When an ordered monolayer of the thiol C8H18S (R-SH → RS* + ½ H2, R = octyl) on bare Ni(111) surface (grafting density 3.85 molecules/nm², 1 per simulation cell) is calculated with optB88-vdW on rev-vdW-DF2 geometries (remark: not checked against measurements; noisy by about 0.05 eV), the substrate work function before coating is 5.39 eV.
When an ordered monolayer of the carboxylic acid C13H23F3O2 (R-COOH → RCOO* + ½ H2, R = 12,12,12-trifluorododecyl) on bare Ir(111) (3.93 molecules per nm², 1 per cell) is calculated with rev-vdW-DF2 (remark: not checked against measurements), the substrate work function before coating is 5.78 eV.
We ran optB88-vdW on rev-vdW-DF2 geometries on an ordered monolayer of the thiol C18H38S (R-SH → RS* + ½ H2, R = octadecyl) on bare Co(0001) (5.44 molecules per nm², 2 per cell) (remark: not checked against measurements; noisy by about 0.05 eV) and found that its substrate work function before coating is 5.24 eV.
We ran optB88-vdW on rev-vdW-DF2 geometries on an ordered monolayer of the carboxylic acid C5H10O2 (R-COOH → RCOO* + ½ H2, R = butyl) on clean NiAl(110) surface (grafting density 4.33 molecules/nm², 1 per simulation cell) (remark: not checked against measurements; noisy by about 0.05 eV) and found that its substrate work function before coating is 4.91 eV.
When an ordered monolayer of the phosphonic acid C4H11O3P (R-PO(OH)2 → RPO3H* + ½ H2, R = butyl) on unpassivated θ-TaN(0001), Ta-terminated (grafting density 3.84 molecules/nm², 2 per simulation cell) is calculated with r²SCAN+rVV10 on rev-vdW-DF2 geometries (remark: not checked against measurements), the substrate work function before coating is 5.24 eV.
We ran optB88-vdW on rev-vdW-DF2 geometries on an ordered monolayer of the phosphonic acid C10H6F17O3P (R-PO(OH)2 → RPO3H* + ½ H2, R = 1H,1H,2H,2H-perfluorodecyl) on bare Re(0001) surface (grafting density 3.81 molecules/nm², 1 per simulation cell) (remark: not checked against measurements; noisy by about 0.05 eV) and found that its substrate work function before coating is 5.26 eV.
When an ordered monolayer of the carboxylic acid C19H38O2 (R-COOH → RCOO* + ½ H2, R = octadecyl) on bare Cu(110) surface (grafting density 4.46 molecules/nm², 2 per simulation cell) is calculated with rev-vdW-DF2 (remark: not checked against measurements), the substrate work function before coating is 4.72 eV.
When an ordered monolayer of the phosphonic acid C6H7O3P (R-PO(OH)2 → RPO3H* + ½ H2, R = phenyl) on bare Ag(111) surface (grafting density 4.63 molecules/nm², 2 per simulation cell) is calculated with optB88-vdW on rev-vdW-DF2 geometries (remark: not checked against measurements; noisy by about 0.05 eV), the substrate work function before coating is 4.79 eV.
We ran optB88-vdW on rev-vdW-DF2 geometries on an ordered monolayer of the alcohol C4H10O (R-OH → RO* + ½ H2, R = butyl) on bare Al(111) (4.84 molecules per nm², 1 per cell) (remark: not checked against measurements; noisy by about 0.05 eV) and found that its substrate work function before coating is 4.26 eV.
When an ordered monolayer of the carboxylic acid C9H18O2 (R-COOH → RCOO* + ½ H2, R = octyl) on bare β-Mo2N(001) (3.69 molecules per nm², 2 per cell) is calculated with r²SCAN+rVV10 on rev-vdW-DF2 geometries (remark: not checked against measurements; r2SCAN+rVV10's magnetism here may be an artefact), the substrate work function before coating is 3.80 eV.
When an ordered monolayer of the phosphonic acid C12H27O3P (R-PO(OH)2 → RPO3H* + ½ H2, R = dodecyl) on bare Pd(111) (4.36 molecules per nm², 2 per cell) is calculated with BEEF-vdW on rev-vdW-DF2 geometries (remark: not checked against measurements; r2SCAN+rVV10's magnetism here may be an artefact), the substrate work function before coating is 5.48 eV.
When an ordered monolayer of the phosphonic acid C11H25O4P (R-PO(OH)2 → RPO3H* + ½ H2, R = 11-hydroxyundecyl) on clean RuAl(110) surface (grafting density 3.99 molecules/nm², 1 per simulation cell) is calculated with optB88-vdW on rev-vdW-DF2 geometries (remark: not checked against measurements; r2SCAN+rVV10's magnetism here may be an artefact; noisy by about 0.05 eV), the substrate work function before coating is 4.91 eV.
When an ordered monolayer of the carboxylic acid C7H6O2 (R-COOH → RCOO* + ½ H2, R = phenyl) on bare CoSi2(111), ending in a Si-Co-Si trilayer (3.28 molecules per nm², 2 per cell) is calculated with optB88-vdW on rev-vdW-DF2 geometries (remark: not checked against measurements; noisy by about 0.05 eV), the substrate work function before coating is 5.31 eV.
When an ordered monolayer of the phosphonic acid C12H27O3P (R-PO(OH)2 → RPO3H* + ½ H2, R = dodecyl) on bare Pt(111) surface (grafting density 5 molecules/nm², 1 per simulation cell) is calculated with rev-vdW-DF2 (remark: not checked against measurements), the substrate work function before coating is 5.99 eV.
We ran BEEF-vdW on rev-vdW-DF2 geometries on an ordered monolayer of the carboxylic acid C7H5F9O2 (R-COOH → RCOO* + ½ H2, R = 1H,1H,2H,2H-perfluorohexyl) on bare Mo(110) surface (grafting density 3.58 molecules/nm², 1 per simulation cell) (remark: not checked against measurements) and found that its substrate work function before coating is 4.79 eV.
We ran optB88-vdW on rev-vdW-DF2 geometries on an ordered monolayer of the phosphonic acid C10H6F17O3P (R-PO(OH)2 → RPO3H* + ½ H2, R = 1H,1H,2H,2H-perfluorodecyl) on bare Ti(0001) surface (grafting density 2.69 molecules/nm², 1 per simulation cell) (remark: not checked against measurements; r2SCAN+rVV10's magnetism here may be an artefact; noisy by about 0.05 eV) and found that its substrate work function before coating is 4.58 eV.
We ran rev-vdW-DF2 on an ordered monolayer of the thiol C6HF5S (R-SH → RS* + ½ H2, R = pentafluorophenyl) on bare Ta(110) surface (grafting density 3.72 molecules/nm², 2 per simulation cell) (remark: not checked against measurements) and found that its substrate work function before coating is 5.00 eV.
When an ordered monolayer of the carboxylic acid C9H18O2 (R-COOH → RCOO* + ½ H2, R = octyl) on bare WC(0001), ending in W (grafting density 4.55 molecules/nm², 1 per simulation cell) is calculated with rev-vdW-DF2 (remark: not checked against measurements), the substrate work function before coating is 5.12 eV.
When an ordered monolayer of the amine C12H27N (R-NH2 → RNH2*, R = dodecyl) on clean RuO2(110) surface (grafting density 3.4 molecules/nm², 2 per simulation cell) is calculated with BEEF-vdW on rev-vdW-DF2 geometries (remark: not checked against measurements; r2SCAN+rVV10's magnetism here may be an artefact), the substrate work function before coating is 5.78 eV.
When an ordered monolayer of the carboxylic acid C12H24O3 (R-COOH → RCOO* + ½ H2, R = 11-hydroxyundecyl) on clean TiN(100) surface (grafting density 3.2 molecules/nm², 2 per simulation cell) is calculated with optB88-vdW on rev-vdW-DF2 geometries (remark: not checked against measurements; noisy by about 0.05 eV), the substrate work function before coating is 3.19 eV.